First-principles data

freestanding Hf0.5Zr0.5O2 membrane with (110) faces and 7 cation layers, derived from the tetragonal P42/nmc polymorph, indexed on a 3.6 × 3.6 × 5.2 Å cell, Hf and Zr in alternate planes, bare by one-shot HSE06 on r2SCAN+rVV10 orbitals and geometries (remark: not checked against measurements; the film left that phase as it relaxed, and what it became depends on the search) -> slab energy in excess of the bulk crystal divided by the total area of both surfaces 1.001 J/m2